## single Mo atom on unsupported monolayer hexagonal BN with one B vacancy at 4% equibiaxial tensile strain
RPBE on r²SCAN+rVV10 geometries results
remark: not checked against measurements; leaving the opening costs more
activation energy for penetration of the sheet from the site where it lands: 1.21 eV

## one Pd atom on free-standing monolayer 1H-TaS2 with O in place of one S of the upper face
RPBE on rev-vdW-DF2 geometries results
remark: not checked against measurements; a trap on the path costs more to leave
ΔE‡ for downward passage through the sheet, relative to the landing site on the upper face: 2.69 eV
E_a for penetration of the sheet from below, from the landing site: 2.94 eV

## one W atom on free-standing monolayer 1H-MoTe2 with one Te vacancy in the upper face
rev-vdW-DF2 on r²SCAN+rVV10 geometries results
remark: not checked against measurements; from below, a trap on the path costs more to leave; assumes that the spin changes freely
ΔE‡ for downward passage through the sheet, relative to the landing site on the upper face: 4.98 eV
E_a for penetration of the sheet from below, from the landing site: 0.19 eV

## one K atom on freestanding single-layer h-BN with an isolated N monovacancy
r²SCAN+rVV10 results
remark: not checked against measurements
ΔE‡ for downward passage through the sheet, relative to the landing site on the upper face: 7.66 eV
E_a for penetration of the sheet from below, from the landing site: 7.66 eV